Computed values

Task: estimate the r2SCAN+rVV10 result for orthorhombic SrCaSn (Pnma).
Answer: total magnetic moment per atom 0.00 μB per atom

Task: estimate the DFT-r2SCAN result for orthorhombic TlPrF<sub>4</sub> (Pnma) (remark: 4f moments left out).
Answer: total magnetic moment per atom 0.00 μB per atom

Task: estimate the DFT-r2SCAN result for monoclinic Ac<sub>2</sub>ScN<sub>3</sub> (C2/c).
Answer: total magnetic moment per atom 0.00 μB per atom

Task: estimate the DFT-r2SCAN result for Hf18Si19 (P-4m2).
Answer: total magnetic moment per atom 0.00 μB per atom

Q: What does DFT-r2SCAN give for cubic Sr<sub>2</sub>Ru<sub>2</sub>O<sub>7</sub> (Fd-3m)?
A: The total magnetic moment per atom is 0.02 μB per atom.

Task: estimate the r2SCAN+rVV10 result for monoclinic CdZn<sub>2</sub>Be<sub>2</sub>S<sub>5</sub> (C2).
Answer: total magnetic moment per atom 0.00 μB per atom

Q: What does DFT-PBEsol give for CoPt4 (I4/mmm)?
A: The total magnetic moment per atom is 0.00 μB per atom.

Task: estimate the DFT-PBEsol result for orthorhombic ordered Hf<sub>0.5</sub>ZrTi<sub>0.5</sub>CN (Cmmm).
Answer: total magnetic moment per atom 0.00 μB per atom

Q: What does DFT-r2SCAN give for trigonal MgZrHgB<sub>3</sub> (P-3m1)?
A: The total magnetic moment per atom is 0.00 μB per atom.

Q: What does DFT-r2SCAN give for orthorhombic Ba<sub>10</sub>La<sub>2</sub>Cu<sub>3</sub>O<sub>6</sub>N<sub>6</sub> (Immm) (remark: the magnetic order is undecided)?
A: The total magnetic moment per atom is 0.04 μB per atom.

Task: estimate the DFT-HSE06 result for orthorhombic Zr<sub>2</sub>SnO<sub>5</sub> (Iba2).
Answer: total magnetic moment per atom 0.00 μB per atom

Task: estimate the r2SCAN+rVV10 result for rhombohedral Rh<sub>2</sub>Sn<sub>3</sub>S<sub>3</sub> (R-3).
Answer: total magnetic moment per atom 0.00 μB per atom

Q: What does DFT-r2SCAN give for rhombohedral Hf<sub>4</sub>TlC<sub>2</sub>Bi<sub>3</sub> (R-3m)?
A: The total magnetic moment per atom is 0.00 μB per atom.

Task: estimate the r2SCAN+rVV10 result for tetragonal KNdCl<sub>4</sub> (P4/nbm) (remark: 4f moments left out).
Answer: total magnetic moment per atom 0.00 μB per atom

Task: estimate the DFT-r2SCAN result for tetragonal Zr<sub>3</sub>AuGa (P4<sub>2</sub>nm) (remark: the magnetic order is undecided).
Answer: total magnetic moment per atom 0.15 μB per atom

Q: What does r2SCAN+rVV10 give for monoclinic Rb<sub>3</sub>ScBr<sub>6</sub> (P2<sub>1</sub>/c)?
A: The total magnetic moment per atom is 0.00 μB per atom.

Task: estimate the r2SCAN+rVV10 result for Ta7S12 (C2/m) (remark: the magnetic order is undecided).
Answer: total magnetic moment per atom 0.00 μB per atom

Q: What does r2SCAN+rVV10 give for orthorhombic AgTaMo₂S₆ (Cmcm)?
A: The total magnetic moment per atom is 0.00 μB per atom.

Task: estimate the DFT-r2SCAN result for TiNbIr3 (I4mm).
Answer: total magnetic moment per atom 0.00 μB per atom

Q: What does DFT-r2SCAN give for trigonal MgHfAs<sub>2</sub> (P-3m1)?
A: The total magnetic moment per atom is 0.00 μB per atom.

Task: estimate the DFT-r2SCAN result for tetragonal Nb<sub>2</sub>In<sub>4</sub>Al (P4/mbm).
Answer: total magnetic moment per atom 0.00 μB per atom

Task: estimate the DFT-r2SCAN result for Cu2SeS (Pna21).
Answer: total magnetic moment per atom 0.00 μB per atom

Q: What does DFT-r2SCAN give for tetragonal La<sub>4</sub>Ni<sub>2</sub>O<sub>9</sub> (P4<sub>2</sub>/nnm)?
A: The total magnetic moment per atom is 0.00 μB per atom.

Task: estimate the DFT-r2SCAN result for tetragonal Li<sub>2</sub>CuGeS<sub>4</sub> (I-42m) (remark: the magnetic order is undecided).
Answer: total magnetic moment per atom 0.12 μB per atom

Task: estimate the r2SCAN+rVV10 result for LaZnAsTe (P3m1).
Answer: total magnetic moment per atom 0.00 μB per atom

Task: estimate the DFT-r2SCAN result for rhombohedral NiMn<sub>3</sub>Mo<sub>2</sub>N<sub>6</sub> (R-3m).
Answer: total magnetic moment per atom 0.00 μB per atom

Task: estimate the DFT-r2SCAN result for monoclinic KTaMoO<sub>6</sub> (Cc).
Answer: total magnetic moment per atom 0.00 μB per atom

Task: estimate the DFT-r2SCAN result for monoclinic CoSi<sub>3</sub>P<sub>3</sub> (Cm).
Answer: total magnetic moment per atom 0.00 μB per atom

Task: estimate the r2SCAN+rVV10 result for monoclinic Cd<sub>2</sub>(SH)SBr (P2<sub>1</sub>/m).
Answer: total magnetic moment per atom 0.00 μB per atom

Task: estimate the DFT-r2SCAN result for CaYO2 (P4/nmm).
Answer: total magnetic moment per atom 0.00 μB per atom

Q: What does DFT-r2SCAN give for hexagonal Nb<sub>3</sub>Mo<sub>2</sub>Ge<sub>3</sub>C (P6<sub>3</sub>/mcm)?
A: The total magnetic moment per atom is 0.00 μB per atom.

Task: estimate the DFT-r2SCAN result for TaFe2Co3Sb3 (Imm2).
Answer: total magnetic moment per atom 1.00 μB per atom